DFT results

r2SCAN on HSE06 geometries predicts that a C_N-V_N pair in c-boron nitride (charge -1, spin 1/2, about Cs symmetry, nucleus: B with 2 N at 1.53 to 1.54 Å and 1 C at 1.56 Å, 2.53 Å from the atom with the most spin) (remark: in a test radical the isotropic part was over 25% off the all-electron value) has an isotropic component of the boron-11 hyperfine interaction of 83.8 MHz and a dipolar hyperfine coupling T of ¹¹B (A∥ = a_iso + 2T) of 8.06 MHz.